Calculated properties

transition state for gas-phase ligand exchange between ReF<sub>6</sub> and BH<sub>3</sub> to give ReHF<sub>5</sub> and BH<sub>2</sub>F, on the doublet potential energy surface, step 2 of 2 by ωB97X-D3(BJ) → distance between the Re and F atoms whose bond is broken in the reaction 2.46 Å, Mayer bond order (MBO) of the Re–F bond cleaved during the reaction 0.16, distance between the B and H atoms whose bond is broken in the reaction 1.79 Å, Mayer bond order (MBO) of the B–H bond cleaved during the reaction 0.14, Re–H distance (bond formed in the reaction) 1.67 Å, Re-H Mayer bond order (bond formed by the reaction) 0.79
the product complex of the gas-phase ligand exchange ReF6 + AlH3 → ReHF5 + AlH2F, doublet by ωB97X-D3(BJ) → distance between the Re and F atoms whose bond is broken in the reaction 2.10 Å, Mayer bond order (MBO) of the Re–F bond cleaved during the reaction 0.44, distance between the Al and H atoms whose bond is broken in the reaction 3.73 Å, Mayer bond order (MBO) of the Al–H bond cleaved during the reaction 0.00, Re–H distance (bond formed in the reaction) 1.61 Å, Re-H Mayer bond order (bond formed by the reaction) 0.94